First-principles data

crystal & case & method & result \\
\hline
[GeF₆]²⁻ in aqueous solution & singlet state, octahedral geometry & B3LYP-D4/C-PCM with no outer waters & bond length from Ge to F 1.834 Å \\
aqueous [GeF(OH)3(H2O)] & trigonal bipyramidal, singlet & B3LYP-D4/C-PCM with no outer waters & bond length from Ge to F 1.814 Å; bond length from Ge to hydroxide 1.784 Å; bond length from Ge to water 2.150 Å \\